We ran r2SCAN+rVV10 on Sb<sub>3</sub>Sc<sub>2</sub>Si<sub>5</sub> in No. 8 and found that its cell volume per atom is 24.3 Å³ per atom. As measured, VO2 (P21/c) has a band gap of 0.6 eV. We ran r2SCAN+DMFT on the frontier bands at 600 K, paramagnetic on VO2(M1) in P21/c (bands: r2scan, kelvin: 600) and found that its paramagnetic band gap from DMFT on the frontier bands is 1.4 eV and its long-lived local moment from DMFT on the frontier bands is 1 μ_B.